DFT results

At the rev-vdW-DF2 level, a substitutional Sb impurity at the S site (Sb<sub>S</sub>) (3-fold site) in Bi<sub>2</sub>S<sub>3</sub> (bismuth sulfide) (space group R-3m, rhombohedral) (8.33% Sb doping) shows a calculated largest E<sub>g</sub> near the Fermi energy of 0.295 eV and a calculated energy of the lowest unoccupied state relative to the highest occupied state of 0.000 eV. In experiments on undoped Bi2S3 (orthorhombic, Pnma), the band gap is 1.3 eV.